First-principles data

Q: What does LDA give for manganese cobalt cadmium silicide (MnCoCdSi) [P4mm, No. 99] (remark: doubtful: it includes the strain energy of another functional's geometry)?
A: The formation enthalpy is -0.16 eV per atom.

Q: What does GGA-PBEsol give for Mn at the Cr position in intermetallic Ti2CrIr [P4/mmm, No. 123] (25% Mn)?
A: The a is 4.295 angstrom, the lattice parameter c is 3.005 angstrom, the average distance from the impurity site to the 8 nearest atoms is 2.616 angstrom and the volumetric strain based on volume per atom is -0.421 %.

Q: What does HSE give for the (001) surface of Cd3O2Cl2 [P21/c] (6.0 Å film)?
A: The electron affinity χ is 4.40 eV.

Task: estimate the PET-MAD-S 1.6 (machine-learned potential) result for SrBaB2F10 [Imm2, No. 44] (remark: doubtful: the cell and its end members may not have kept one structure).
Answer: alloy formation enthalpy from the Amm2 parent compounds BaBF5 and SrBF5 1.763 meV atom⁻¹